According to r2SCAN, the (0001) surface of Mg4Ag3Sn [R-3m] (remark: perhaps lowered by a distortion) has a specific surface energy of 0.7 J m⁻².

At the r2SCAN level, the (130) surface of Zr3GeN [Cmcm] shows a specific surface energy of 1.6 J m⁻².

According to r2SCAN, a (001)-oriented tetragonal CeSnOS2 surface [P4/nmm] has a specific surface energy of 0.2 J m⁻².

According to r2SCAN, a (11-20)-oriented hexagonal GdFeNi4 surface [P-6m2] has a specific surface energy of 2.0 J m⁻².

According to r2SCAN, a (10-10)-oriented rhombohedral Zr3N surface [R-3c] has a specific surface energy of 2.0 J m⁻².

At the r2SCAN level, the (110) surface of ZnAl2GeN4 [I-42m] shows a specific surface energy of 2.3 J m⁻².

According to PBEsol, a (101)-oriented tetragonal MgGa2SiN4 surface [I-42m] has a specific surface energy of 2.5 J m⁻².

According to r2SCAN, a (02-21)-oriented rhombohedral Zr2NiAl3 surface [R-3m] has a specific surface energy of 1.9 J m⁻².

At the r2SCAN level, a (100)-oriented tetragonal Cd2SiTe4 surface [I-42m] shows a specific surface energy of 0.3 J m⁻².

At the r2SCAN+rVV10 level, the (010) surface of Sb4(AsO4)(PO4)3 [Cm] shows a specific surface energy of 0.9 J m⁻².

According to r2SCAN+rVV10, a (021)-oriented orthorhombic Tm4AsS3 surface [Cmmm] has a specific surface energy of 0.9 J m⁻².

According to r2SCAN+rVV10, a (10-11)-oriented trigonal TlSnTe2 surface [P-3m1] has a specific surface energy of 0.4 J m⁻².